First-principles data

With LAK on r2SCAN geometries, we obtain for an O atom (bonded to 2 Ga and 1 Zn; 3.74 Å from the defect) at interstitial H (charge -1; as a hydroxyl; nearest metals Zn at 2.5 Å, In at 2.7 Å, In at 2.7 Å, Ga at 2.9 Å and Ga at 3.6 Å) in low-density a-InGaZnO4 (ρ = 4.75 g/cm³) (remark: such values missed their lab check; a learned potential made the glass; it may ionize in a larger cell; metals trap two of the electrons, and in HSE06 such forms are almost never as stable as charge +1) a ¹⁷O quadrupolar coupling constant C_Q of 3.78 MHz.